1. hydroxylated monoclinic HfO2 (-111) facet with 2.3 terminal OH and 2.3 μ-OH groups per nm², surface Hf atom (bonded to 7 O; 1.6 Å below the adsorbate-free surface's top heavy atom) beside reacted SiMe3Cl (split into C3H9Si (on O) and Cl (on Hf)), coverage 0.76 × 10¹⁴ cm⁻²: PBEsol ΔSCF on r²SCAN+rVV10 geometries (remark: its lab check passed, but had no case like this; its calibration, in a metal, may not carry over; other products may be lower; less sure for a transition metal in a compound) Hf 4f7/2 core-electron binding energy (CEBE) from the adsorbate-free substrate's vacuum level on a scale anchored to one measured line 21.17 eV